First-principles data

[HSE06 hybrid DFT] MgZnO2 (space group Pmc21), Ag on Zn's site, an ordered alloy (remark: less sure for a partly filled d or f shell; the host's gap may be too narrow): charge-state transition level (+/0) referenced to the VBM = 0.65 eV, charge-state transition level (+/0) under the CBM = 3.22 eV, charge-state transition level (0/-) referenced to the VBM = 1.76 eV, charge-state transition level (0/-) under the CBM = 2.11 eV